DFT results

With HSE06 on r2SCAN geometries, we obtain for an O atom (bonded to 2 In and 1 Ga at 1.88 to 2.16 Å) in In-Ga-Zn oxide (amorphous, 2:3:1 metal atomic ratio) (defect-free quenched configuration #4) (remark: such values missed their lab check; a learned potential made the glass) a ¹⁷O C_Q of 5.62 MHz.
With LAK on r2SCAN geometries, we obtain for an O atom (bonded to 3 In; 2.45 Å from the defect) at an O vacancy holding two H (charge +2; as one H on metal and a hydroxyl; the missing O was bonded to 2 In and 2 Ga; nearest metals Ga at 2.0 Å, In at 2.3 Å, Ga at 2.3 Å, In at 3.0 Å and In at 3.3 Å) in non-crystalline In-Ga oxide of metal composition In:Ga = 1:1 (remark: such values missed their lab check; a learned potential made the glass) a ¹⁷O C_Q of 3.82 MHz.
Calculations on an O atom (bonded to 2 In and 2 Zn; 3.98 Å from the defect) at interstitial H (charge -1; as a hydroxyl; nearest metals Zn at 2.3 Å, Zn at 2.5 Å, In at 2.6 Å, In at 2.6 Å and In at 2.8 Å) in non-crystalline In-Zn oxide of metal composition In:Zn = 1:2 with HSE06 on r2SCAN geometries (remark: such values missed their lab check; a learned potential made the glass; it may ionize in a larger cell; metals trap two of the electrons, and in HSE06 such forms are almost never as stable as charge +1; includes a lasting rearrangement of the glass; the sign means little, as η is near 1) yield a ¹⁷O C_Q of -1.45 MHz.
Calculations on an O atom (bonded to 2 In and 1 Ga; 1.96 Å from the defect) at interstitial H (charge -1; as a hydroxyl; nearest metals Ga at 2.5 Å, Ga at 2.6 Å, In at 2.8 Å, In at 3.0 Å and In at 3.1 Å) in amorphous In-Ga oxide (In:Ga = 1:2) with LAK on r2SCAN geometries (remark: such values missed their lab check; a learned potential made the glass; metals trap two of the electrons, and in HSE06 such forms are almost never as stable as charge +1; includes a lasting rearrangement of the glass) yield a ¹⁷O C_Q of 5.08 MHz.
Calculations on an O atom (bonded to 1 Ga and 2 Zn; to 1 Ga and 3 Zn without the defect; 1.78 Å from the defect) at interstitial H (charge -1; as a hydroxyl; nearest metals Zn at 2.4 Å, Ga at 2.5 Å, Ga at 2.6 Å, Zn at 2.6 Å and Ga at 2.9 Å) in amorphous Ga-Zn oxide (Ga:Zn = 1:1) with r²SCAN (remark: such values missed their lab check; a learned potential made the glass; metals trap two of the electrons) yield a ¹⁷O C_Q of -2.71 MHz and a ηQ of 0.54.
With LAK on r2SCAN geometries, we obtain for an O atom (bonded to 2 Ga and 1 Zn; 2.72 Å from the defect) at an O vacancy holding one H (charge +1; as H on metal; the missing O was bonded to 3 Ga; nearest metals Ga at 1.7 Å, Ga at 2.1 Å, Ga at 3.0 Å, Ga at 3.0 Å and Zn at 3.1 Å) in non-crystalline Ga-Zn oxide of metal composition Ga:Zn = 2:1 (remark: such values missed their lab check; a learned potential made the glass) a ¹⁷O C_Q of 4.08 MHz.
Calculations on an O atom (bonded to 3 Ga; 2.49 Å from the defect) at interstitial H (charge -1; as a hydroxyl; nearest metals Ga at 2.3 Å, Ga at 2.6 Å, In at 2.7 Å, Ga at 2.8 Å and Ga at 3.1 Å) in non-crystalline In-Ga oxide of metal composition In:Ga = 1:5 with LAK on r2SCAN geometries (remark: such values missed their lab check; a learned potential made the glass; metals trap two of the electrons, and in HSE06 such forms are almost never as stable as charge +1; the sign means little, as η is near 1) yield a ¹⁷O C_Q of 5.12 MHz.
With HSE06 on r2SCAN geometries, we obtain for an O atom (bonded to 2 In and 1 Ga at 1.84 to 2.57 Å) in non-crystalline In-Ga oxide of metal composition In:Ga = 2:1 (defect-free quenched configuration #8) (remark: such values missed their lab check; a learned potential made the glass) a ¹⁷O C_Q of 4.65 MHz.